compound; symmetry; case; method; remark; result
ZnInGaO4; R3m; Co on Zn's site, ordered model, neutral, 3 unpaired electrons, 1e20 defects/cm³, 300 K, relaxation-time approximation; HSE06 (partly with r²SCAN force constants) + T-matrix and Boltzmann transport; "the same calculation in r2SCAN missed its lab check; leaves out scattering by the defect's spin or reorientation; the real, disordered material conducts heat much less well"; "phonon frequency at 50% cumulative lattice thermal conductivity 1.9 THz; phonon mean free path at 50% cumulative thermal conductivity 160 nm"
bulk CuBr; F-43m; etch reaction CuBr(s) + pyridine(g) → CuBr(py)(g) (py = pyridine); RPBE//r²SCAN+rVV10; only r2SCAN+rVV10 has a lab check's verdict; ΔE_rxn per atom removed (overall reaction) -0.36 eV
decomposition of adsorbed SiHBr2 to adsorbed SiHBr and adsorbed Br on the silicon-terminated (10-11) face of hexagonal MoSi2; -; -; rev-vdW-DF2; "this method missed its lab check; the surface itself rearranges; a bond is so stretched that an adsorbate may be little more than its pieces; the path may not begin at the reactant's pose"; activation barrier relative to the adsorbed reactant 0.20 eV
aqueous conversion of [TaO(C6H4NO2)(OH)3]⁻ (distorted octahedral, singlet, ligand bound by 1 carboxyl O and 1 ring N) to [Ta(C6H4NO2)(OH)5]⁻ (pentagonal bipyramidal, singlet, ligand bound by 1 carboxyl O and 1 ring N); -; "balanced by liquid water; ligand, in any protonation state: picolinate"; LC-ωPBE-D3(BJ)/SMD//B3LYP-D4 with no outer waters; not checked against measurements; Gibbs energy change under standard-state conditions at 25 °C 30.0 kJ/mol
amorphous indium zinc oxide with an atomic In:Zn ratio of 2:1; -; "O atom (bonded to 3 In and 1 Zn; 2.87 Å from the defect) at an O vacancy (charge +2; the missing O was bonded to 2 In and 2 Zn; nearest metals Zn at 2.1 Å, In at 2.4 Å, Zn at 2.5 Å, In at 2.7 Å and In at 3.2 Å)"; HSE06 on r²SCAN geometries; "such values missed their lab check; a learned potential made the glass"; C_Q(¹⁷O) 3.35 MHz
hydroxylated m-ZrO2(-111) with 4.5 bridging OH/nm²; -; "band of the bend of OH bonded to two Zr (the higher in wavenumber of 2 such; one mode per cell) at the reacting site before the step O-H* + O-HfCl3* → (O)2HfCl2* + HCl (earlier: HfCl4 binds at O-H and loses Cl as HCl), 1.3 nm² cell"; r²SCAN+rVV10; such values missed their lab check in r2SCAN+rVV10; "band position (harmonic approximation) 797 cm-1; harmonic freq. (deuterated, H → D) 598 cm-1"
rutile-structured SnO2(110) after surface fluorination to 9.3 F/nm²; -; reaction Sn* + 4 F* + 2 HBr(g) → Sn vacancy + SnF2Br2(g) + 2 HF(g) at a top Sn atom (originally bonded to 5 O and 1 F), 1.29 nm² cell; RPBE//r²SCAN+rVV10; "r2SCAN+rVV10 missed its lab check on which materials etch; sensitive to the slab's thickness"; ΔE_rxn per atom removed (overall reaction) 1.55 eV
cubic rhodium aluminide; Pm-3m; vacancy-assisted Fe migration, on Al's site, paired with a vacancy of Al; optB86b-vdW on r²SCAN geometries; the same calculation in r2SCAN missed its lab check; diffusion activation energy at constant vacancy concentration 2.57 eV
tetragonal iridium(IV) oxide; P4_2/mnm; rutile-type structure, in shear on (110) along [001], other stresses relaxed; r²SCAN; past the first instability in r2SCAN; "strain normal to the shear plane at 31.5% shear strain 3.1 %; strain normal to the shear plane at 33.9% shear strain 4.1 %; strain normal to the shear plane at 35% shear strain 4.7 %; strain normal to the shear plane at 36.8% shear strain 5.8 %; strain normal to the shear plane at 38.5% shear strain 28.4 %"
HfZrO4; Pc; N on O's site next to Ti on Hf's site, polar orthorhombic phase, Hf and Zr in alternate (001) planes, charge 0, spin 1/2, on the O site with 2 Hf and 1 Zr at a mean 2.11 Å, about C1 symmetry, nucleus: O with 2 Zr at 2.03 to 2.15 Å and 1 Hf at 2.14 Å, 2.88 Å from the atom with the most spin; r²SCAN on HSE06 geometries; this charge is never the stable one; "e²qQ/h for ¹⁷O 1.74 MHz; N↑ − N↓ in the atom's Voronoi cell 0.018 electrons"
wurtzite gallium mononitride; -; complex of substitutional In on the Ga site and substitutional Be on the Ga site, charge 0, spin 1/2, about C1 symmetry, nucleus: Ga with 4 N at 1.93 to 1.95 Å, 1.94 Å from the atom with the most spin; HSE; the isotropic part lacks core polarization; "gallium-69 contact hyperfine constant -96.4 MHz; anisotropic part (A∥ − a_iso)/2 of the ⁶⁹Ga hyperfine interaction -0.63 MHz"
hexagonal Ta5N6; P6_3/mcm; neutral Ta monovacancy, the lowest of the inequivalent Ta sites, removed Ta referred to the pure element; PBEsol on rescaled r²SCAN geometries; "not checked against measurements; the real crystal is probably full of vacancies, unlike this ideal one"; formation energy E_f 0.9 eV
O-doped AlP (F-43m, 6.25% of P sites substituted, 1.5×10²¹ cm⁻³); -; periodic array of neutral dopants, at the undoped r2SCAN lattice, site symmetry 3m, no spin-orbit coupling; TASK on r²SCAN geometries; not checked against measurements; "net magnetisation per impurity atom 1 Bohr magnetons; spin magnetic moment at the O site 0.05 Bohr magnetons; spin moment on the atoms adjacent to O 0.22 Bohr magnetons"
(111)-oriented β-PbF2 surface; -; reaction Pb* + 2 F* + PMe3(g) → Pb vacancy + PbF2(PMe3)(g) at a top Pb atom (originally bonded to 7 F), 1.35 nm² cell; HSE06-D3(BJ)//r²SCAN+rVV10; "not checked against measurements; the vacancy's form may be peculiar to r2SCAN+rVV10"; ΔE_rxn per atom removed (overall reaction) 2.19 eV
H2* → 2 H* on Al/Ni-terminated NiAl(110) with 8.5 CH3 per nm² preadsorbed; -; 0.94 nm² cell; r²SCAN+rVV10//rev-vdW-DF2; "the same calculation in rev-vdW-DF2 missed its lab check on clean surfaces' barriers; DFT didn't follow the whole path; it binds differently on the clean surface"; ΔEa,app (covered − clean), with gas-phase reference states 0.87 eV
orthorhombic zirconium disilicide; Cmcm; C interstitial, under 1 bar each of CH4 and H2, if no compound forms; r²SCAN; not checked against measurements; "common logarithm of the equilibrium C-to-host atom ratio in solid solution at 100 °C -44.3; common logarithm of the equilibrium C-to-host atom ratio in solid solution at 400 °C -22.4; common logarithm of the equilibrium C-to-host atom ratio in solid solution at 800 °C -12.0"
monoclinic HfO2; P21/c; Sn on Hf's site next to Sn on Hf's site, charge -2; r²SCAN; such values missed their lab check, which had only other elements; initial-state shift in Hf 4f core-electron binding energy (ΔCEBE) from its perfect-crystal value, for a single atom 2.9 Å from the defect center -0.58 eV
α-aluminium oxide; R-3c; complex of a H interstitial and substitutional Zn on the Al site, charge +2, spin 1, about C1 symmetry, nucleus: O with 4 Al at 1.88 to 2.03 Å, 4.46 Å from the atom with the most spin; r²SCAN on HSE06 geometries; in a test radical the isotropic part was over 25% off the all-electron value; "¹⁷O isotropic hyperfine coupling constant -15.9 MHz; ¹⁷O anisotropic HFCC A_aniso (A∥ = A_iso + 2A_aniso) -15.7 MHz"
α-quartz SiO2; P3221; Ir on Si's site, charge -1, spin 1, about C2 symmetry, nucleus: Si with 4 O at 1.60 to 1.63 Å, 3.03 Å from the atom with the most spin, mean of 2 alike; HSE; the isotropic part lacks core polarization; "isotropic hyperfine constant a(²⁹Si) 0.05 MHz; anisotropic ²⁹Si hyperfine constant b (A∥ = a + 2b) -0.82 MHz"
one V atom on free-standing monolayer 1T-TiS2 with one S vacancy in the upper face; -; -; rev-vdW-DF2 on r²SCAN+rVV10 geometries; the same calculation in r2SCAN+rVV10 missed its lab check; "relative energy of the permeation transition state (reference: isolated atom) -3.47 eV; energy difference between the penetration transition state and an adatom on the pristine sheet, positive if the transition state is higher 1.51 eV"
4H-carborundum; -; complex of the C self-interstitial and a C-on-Si antisite defect, 4H polytype, charge -1, spin 1/2, on the quasi-cubic site of Si, about Cs symmetry, nucleus: C with 3 C at 1.43 to 1.58 Å, part of the defect, 1.43 Å from the atom with the most spin; PBEsol on HSE06 geometries; -; "carbon-13 contact hyperfine coupling -10.5 MHz; dipolar ¹³C hyperfine coupling constant T (A∥ = a_iso + 2T) -0.73 MHz; N↑ − N↓ in the atom's Voronoi cell 0.004 electrons"
reaction SiHCl3* → SiCl3* + H* on Ni/Si-terminated NiSi(111) precovered with 1.9 (Cp) per nm²; -; 1.54 nm² cell; r²SCAN+rVV10//rev-vdW-DF2; "the same calculation in rev-vdW-DF2 missed its lab check on clean surfaces' barriers; the saddle is mainly another motion than the bond's breaking"; "activation barrier relative to the adsorbed reactant 0.22 eV; transition-state energy relative to the gas-phase reactant -0.27 eV"
Rh(111) (clean surface); -; reacted Cr(CO)6 (split into C4CrO4 (on Rh) and 2 × CO (on Rh)), coverage 1.01 per nm²; r²SCAN on r²SCAN+rVV10 geometries; other products may be lower; Φ (with adsorbate) 5.97 eV
amorphous indium gallium oxide with an atomic In:Ga ratio of 1:2; -; 48 Ga atoms, defect-free, quenched sample 5; HSE06 on r²SCAN geometries; "such values missed their lab check; a learned potential made the glass"; "site-averaged absolute value of C_Q for ⁷¹Ga (all Ga sites) 16.4 MHz; site-averaged magnitude of the ⁷¹Ga NMR quadrupolar coupling C_Q (21 sites with 4 O in the first coordination shell) 17.2 MHz; site-averaged magnitude of the ⁷¹Ga NMR quadrupolar coupling C_Q (27 sites with 5 O in the first coordination shell) 15.8 MHz"
gas-phase oxidative addition IrCp + H2O → IrHCp(OH); -; -; r²SCAN-D4//ωB97X-D3(BJ); "the same calculation in ωB97M-V missed its lab check on activation energies; strong spin-orbit coupling is left out"; activation enthalpy at 298 K relative to the separated reactants on the triplet surface -64.4 kJ/mol
Al(CH3CH(CH2)CH3)2(CH3) adsorbed on Al-terminated D023-ZrAl3(110); -; -; detailed balance with unit sticking on r²SCAN+rVV10//rev-vdW-DF2; "the same calculation in rev-vdW-DF2 missed its lab check on binding energies; some starts fell apart, so it may be short-lived"; "log10 of the rate constant for desorption in s⁻¹ at 200 °C 3.1; log10 of the rate constant for desorption in s⁻¹ at 300 °C 6.0; log10 of the rate constant for desorption in s⁻¹ at 400 °C 8.0"
CH3OH* → CH3O* + H* step on the (111) facet of Ir precovered with 1.9 hfac per nm²; -; 1.61 nm² cell, hfac: hexafluoroacetylacetonate; rev-vdW-DF2; not checked against measurements; ΔEr (each adsorbed species calculated separately) 0.34 eV
amorphous indium gallium oxide with an atomic In:Ga ratio of 1:1; -; "H atom (neighbours Ga at 1.57 Å (which has 3 O); nearest O at 2.66 and 2.69 Å) at an O vacancy holding one H (charge +1; as H on metal; the missing O was bonded to 1 In and 2 Ga; nearest metals Ga at 1.9 Å, In at 2.3 Å, Ga at 2.8 Å, In at 3.5 Å and In at 3.6 Å)"; r²SCAN; "such values missed their lab check, which had only other elements; a learned potential made the glass"; "²H QCC (C_Q) 0.078 MHz; electric-field-gradient (EFG) asymmetry η 0.05"
α-quartz germanium oxide; -; complex of a Ge monovacancy and substitutional F on the O site, charge -1, atom: O with 1 O at 1.48 Å and 1 Ge at 1.82 Å, part of the defect; PBEsol ΔSCF on r²SCAN geometries; "such values missed their lab check; less sure, as charge may have moved towards the hole"; O 1s BE shift vs. pristine crystal 0.64 eV
initially bare MgO(100), after replacing 5.7 O per nm² by 2 Br each; -; reaction O(surface) + 2 HBr(g) → 2 Br(surface) + H2O(g), 1.41 nm² cell; rev-vdW-DF2//r²SCAN+rVV10; "not checked against measurements; a rebuilt layer, which a real surface needn't reach"; average reaction energy from 2.8 per nm² to this coverage -0.64 eV
a shorted capacitor of tetragonal (P4mm) KNbO3 (001) between Ru-ended RuAl(001) electrodes; -; 16 cation planes thick, ending in NbO2 below and KO above, CsCl-type RuAl strained to fit the film, abrupt single-domain model, polarized away from the top interface; spin-polarized r²SCAN+rVV10 on geometries relaxed without spin; "the same calculation in HSE06 missed its lab check; the electrode is strained by up to 5.8%; sensitive to the k-mesh; carriers spilled into the film in r2SCAN+rVV10, so barriers and fields reflect a pinned band edge, not the interface"; "electron Schottky barrier height with polarization pointing away from the interface 0.10 eV; n-type Schottky barrier with polarisation pointing towards the interface -0.37 eV; p-type SBH (polarization away from the interface) 1.88 eV; Φp (P pointing toward the interface) 2.35 eV"
β-Si3N4(0001) slab with 6.0 NH2 and 6.0 NH surface sites per nm²; -; reaction N-H* + B(OiPr)3 → N-B(OiPr)2* + iPrOH (first ligand exchange), 1.50 nm² cell; HSE06-D3(BJ)//r²SCAN+rVV10; "r2SCAN+rVV10 missed its lab check on barriers; a higher saddle may lie on the way"; "intrinsic activation energy (adsorbed state to transition state) 1.46 eV; transition state energy ETS referenced to the non-interacting reactants 0.64 eV; E(TS) − E(adsorbed products) 1.23 eV; effective activation barrier E_eff (maximum height of any state above any preceding state, desorption included) 1.46 eV"